Hf2Mo2C3 (C2/m), (110) slab, 9.0 Å thick film by r²SCAN => near-Fermi-level density of states (DOS, window half-width ≈ 0.2 eV) 0.418 states/eV per atom
NaLuPd6O8 (Pm-3), point defect V(Pd)^{0}, vs. pure elements, 32 atoms/cell by mBEEF (remark: doubtful: it includes the strain energy of another functional's geometry) => formation energy 1.02 eV
Ti3VS8 (Immm) by optB86b-vdW+SOC => magnetic moment 0.07 Bohr magnetons per atom
Sc3Mn2IrGe3 (Amm2) by PET-OMat-S (machine-learned potential) => bulk modulus K 112 GPa
MgCu2GeSe4 (I-42m) by PBEsol => elastic modulus C44 31.61 GPa, VRH Poisson's ratio 0.341, longitudinal wave velocity of the polycrystalline aggregate 4.342 km s⁻¹, transverse sound velocity v_t of the polycrystalline aggregate 2.132 km s⁻¹, Debye temperature Θ_D from the average sound velocity 253.3 K
Ti2NbC2N (I4mm), point defect C(i)^{0}, simulation box of 30 atoms by r²SCAN => maximum atomic displacement in the host lattice 0.472 Å
MgSc2Zn (P4/mmm), (110) surface, 7.0 Å film by PBEsol => work function φ 3.58 eV
zinc(II) oxide (I4cm) by HSE06 => formation energy -1.46 eV per atom [expt.: ZnO (wurtzite, P63mc): formation enthalpy = -350.5 kJ/mol (298.15 K)]
Y2NiPdAs2 (Pmc21) by SevenNet-l3i5 (machine-learned potential) => bulk modulus K 99 GPa
HfTi2SnS8 (P2/m), point defect O(i)^{0}, simulation box of 24 atoms by HSE06+D3(BJ) => theoretical maximum bandgap in the neighbourhood of the Fermi energy 0.470 eV, theoretical HOMO-LUMO gap 0.470 eV
GdCd2 (P6/mmm), (11-20) slab, 4.9 Å thick film by r²SCAN => near-Fermi-level density of states (DOS, window half-width ≈ 0.2 eV) 0.984 states/eV per atom, spin polarisation of the electronic states near the Fermi level 26.43 %, maximum local spin moment 7.785 Bohr magnetons
YMnFeGe2 (I-4m2), (100) surface, 3.9 Å film by PBEsol => near-Fermi-level density of states (DOS, window half-width ≈ 0.2 eV) 0.859 states/eV per atom, spin polarisation of the electronic states near the Fermi level -32.64 %, maximum local spin moment 3.065 Bohr magnetons
Li6Be3Si2Ge (Imm2) by r²SCAN => formation energy -0.19 eV per atom
RuSeTe (P213), (001) slab, 9.2 Å thick film by r²SCAN => EA 4.33 eV
Ti8Al3 (C2/m), point defect Ga(Al) (next to 12 Ti), substituted fraction x = 1/9 by HSE06 => near-Fermi-level density of states (DOS, window half-width ≈ 0.4 eV) 0.637 states/eV per atom
LuHCl (R-3m), sheet, 1 layer by HSE06+D3(BJ) (remark: doubtful: it includes the strain energy of another functional's geometry) => formation energy -1.54 eV per atom